formula  symmetry  system  method  remark  result
cubic indium phosphide  F4̄3m  C-for-P substitution neighboring a P-on-In antisite (CP–PIn), charge state -1  r²SCAN  such values missed their lab check, which had only other elements; one k-point can split like atoms by about 0.3 eV  P 2p initial-state CLS (binding-energy scale, perfect-crystal reference) of one atom at a distance of 0.9 Å from the defect centre 1.10 eV; average change in indium 3d binding energy from its perfect-crystal value for 3 atoms 2.8 Å from the defect center (initial-state approximation) 0.03 eV; average change in phosphorus 2p binding energy from its perfect-crystal value for 3 atoms 3.2 Å from the defect center (initial-state approximation) -0.19 eV; average change in phosphorus 2p binding energy from its perfect-crystal value for 6 atoms 4.2 Å from the defect center (initial-state approximation) -0.21 eV; average change in indium 3d binding energy from its perfect-crystal value for 6 atoms 4.4 Å from the defect center (initial-state approximation) -0.28 eV; average change in phosphorus 2p binding energy from its perfect-crystal value for 2 atoms 4.9 Å from the defect center (initial-state approximation) -0.15 eV
3C-gallium phosphide  -  Hf-for-Ga substitution (HfGa), charge state +1  r²SCAN  such values missed their lab check, which had only other elements; one k-point can split like atoms by about 0.3 eV  average change in phosphorus 2p binding energy from its perfect-crystal value for 4 atoms 2.5 Å from the defect center (initial-state approximation) 0.09 eV; average change in gallium 2p binding energy from its perfect-crystal value for 12 atoms 3.9 Å from the defect center (initial-state approximation) 0.36 eV; P 2p initial-state CLS (binding-energy scale, perfect-crystal reference) of one atom at a distance of 4.5 Å from the defect centre 0.28 eV